DFT results

According to LDA, Cd substituting for Tl in Tl2ReCl6 (space group Fm-3m) (1 in 8) (remark: not the ground state; doubtful: it includes the strain energy of another functional's geometry) has an energy of substitution of 1.63 eV.
At the MACE-MPA-0 (machine-learned potential) level, Mn3Co intermetallic (space group I4/mmm, tetragonal) shows an elastic stiffness coefficient c44 of 149.8 GPa, a Poisson's ratio (Hill) of 0.213, a longitudinal sound velocity vl (polycrystalline) of 5.722 km/s, a S-wave velocity of the polycrystalline material of 3.456 km/s and a θD^el of 513.2 K.
At the HSE06 level, the (110) surface of Mg2SeTe (space group I-42d) (17.5 Å film) shows an electron affinity (EA) of 3.15 eV.
At the HSEsol level, the (100) surface of CdZn2SeTe2 (space group I-4m2) (10.7 Å film) shows an electron affinity (EA) of 3.73 eV.
At the PBEsol+D3(BJ) level, CdZn7S7Se (space group Pm) shows a theoretical maximum gap around the Fermi energy of 1.428 eV and a theoretical energy gap between occupied and unoccupied states of 1.428 eV.
According to PBEsol, neutral F in an interstitial position (F_i) in rubidium potassium arsenide (Rb2KAs) (space group P63/mmc, hexagonal) (simulation box of 32 atoms) has an electronic density of states near the Fermi level (within about 0.4 eV) of 1.043 states/eV per atom.
At the LDA level, Si substituting for Ga in Co2Ga2Sn (space group P-3m1) (25% Si) shows an electronic density of states near the Fermi level (within about 0.4 eV) of 0.560 states/eV per atom.
At the r²SCAN-L level, LaAuAlGa5 (space group P4mm) (remark: doubtful: it includes the strain energy of another functional's geometry) shows a mixing enthalpy with respect to P4/mmm LaAuGa6 and P4/mmm LaAuAl6 of 17.82 meV per atom.
According to PBEsol, a substitutional As impurity at the S site (As_S) in a sheet of tantalum(IV) sulfide (TaS2) (substitution level 1/24) has an electronic density of states near the Fermi level (within about 0.4 eV) of 0.432 states/eV per atom.
According to HSE06, the (11-20) face of TaNbW4 intermetallic (space group P-3m1, trigonal) (slab thickness = 4.5 Å) (remark: doubtful: it includes the strain energy of another functional's geometry) has an E_surf of 3.30 J/m^2.
At the r2SCAN level, the (0001) face of MoPt3Ni3 intermetallic (space group P63/m, hexagonal) (slab thickness = 10.7 Å) shows an electronic density of states near the Fermi level (within about 0.2 eV) of 0.894 states/eV per atom.
At the r²SCAN+rVV10 level, barium strontium thallium sulfide (BaSrTl4S4) (space group P2/m, monoclinic) (remark: doubtful) shows a conduction-band effective mass of 0.50 m_0.
According to r²SCAN+D3(BJ), HfZrSe2Te2 (space group Pm, monoclinic) has a volume per atom of 28.4 Å^3/atom.
According to r2SCAN, Li2AuSn2 intermetallic (space group I41/amd, tetragonal) has a theoretical Eg of 0.00 eV.
According to r2SCAN, a substitutional Mn impurity at the Ni site (Mn_Ni) (site 2 of 2) in CoPt4Ni2Cu intermetallic (space group P4mm, tetragonal) (25% Mn doping) has an electronic density of states near the Fermi level (within about 0.4 eV) of 0.827 states/eV per atom, a spin polarization around the Fermi energy of -39.90 %, a M_tot per cell of 12.87 μ_B and a maximum spin magnetic moment on a single atom of 3.828 μ_B.
According to LDA+U, the (010) face of cadmium nickel fluoride (CdNiF4) (space group Cmmm, orthorhombic) (slab thickness = 10.4 Å) has an electron affinity (EA) of 5.46 eV.
According to PBEsol, a slab model of the (001) surface of NbIr intermetallic (ca. 10 Å thick, outermost niobium exchanged for tantalum) has an average nearest-neighbour interatomic distance of 2.684 Å, a separation of the outermost nuclei along the surface normal of 7.586 Å and a dNN between a substituted site and the rest of the film of 2.651 Å.
At the vdW-DF2 level, a substitutional Cl impurity at the O site (Cl_O) (site 1 of 4) in monazite lanthanum chromate(V) (substitution level 1/16) (remark: doubtful: it includes the strain energy of another functional's geometry) shows an energy of substitution of 2.01 eV.
According to PET-OMat-S+D3(BJ) (machine-learned potential), InGa3Al6As6Sb4 (space group C2, monoclinic) has a Hill shear modulus of 31.61 GPa, a modulus of elasticity (Hill average) of 80.71 GPa, a maximum zone-centre phonon frequency ω_max of the modelled cell of 361.0 cm⁻¹, a mixing enthalpy with respect to I-4m2 Ga2Al3As3Sb2 and I-4m2 In2Al3As3Sb2 of 0.761 meV per atom, a Poisson's ratio (Hill) of 0.277 and an estimated Vickers hardness (empirical correlation) of 4.773 GPa.
At the r2SCAN level, scandium indium nitride (ScInN2) (space group Pmma, orthorhombic) (remark: doubtful) shows a hole effective mass mh* harmonically averaged over directions of 0.540 m_0.
According to HSE06, the In3Al2N2P3 (100) surface (space group Imm2, orthorhombic) (slab thickness = 3.8 Å) has an ionization potential (IP) of 5.51 eV.
According to MACE-MPA-0 (machine-learned potential), a substitutional Mg impurity at the Ga site (Mg_Ga) in Mn2CoGa intermetallic (space group F-43m, cubic) (substitution level 1/8) has an energy of substitution of 1.35 eV.
According to PBEsol, a substitutional Gd impurity at the Cd site (Gd_Cd) in B1 cadmium(II) selenide (substitution level 1/16) (remark: doubtful) has an energy of substitution of -3.81 eV.
According to MACE-MPA-0 (machine-learned potential), a substitutional Ge impurity at the As site (Ge_As) in Ba2Ag2AsSb (space group P-6m2, hexagonal) (substitution level 1/4) has an energy of substitution of 1.20 eV.
At the PBEsol level, a substitutional Nb impurity at the vanadium site (Nb_V) in spinel Mg2VO4 (substitution level 1/4) shows an electronic density of states near the Fermi level (within about 0.4 eV) of 0.296 states/eV per atom, a spin polarization around the Fermi energy of 96.73 %, a M_tot per cell of 4 μ_B and a maximum spin magnetic moment on a single atom of 1.053 μ_B.
According to HSE06, the (10-11) face of TiMo4 intermetallic (space group R-3m, rhombohedral) (slab thickness = 11.0 Å) has an electronic density of states near the Fermi level (within about 0.2 eV) of 0.537 states/eV per atom.
At the HSE06 level, BiSb3S6 (space group P21/m) shows a theoretical Eg of 1.15 eV.
At the r2SCAN level, the (100) surface of Au5Ag2Al (space group Pbam) (14.0 Å film) (remark: doubtful) shows an electronic density of states near the Fermi level (within about 0.2 eV) of 0.235 states/eV per atom.
According to HSE06, V9Mo intermetallic (space group C2/m, monoclinic) has a theoretical Eg of 0.00 eV.
According to PBEsol, a neutral Co vacancy in FeCo2PtNi4 (space group Pmmm) (32-atom cell, from the pure elements) has a defect formation energy of 1.46 eV.
At the PBEsol level, In substituting for Si (8-fold site) in BaPd6Si4 (space group P-6m2) (1 in 12) shows an energy of substitution of 0.62 eV.
At the vdW-DF-cx level, a freestanding sheet of HgPH3 (space group P21/m, monoclinic) (thickness 1 layer) shows an ionization potential (IP) of 5.97 eV.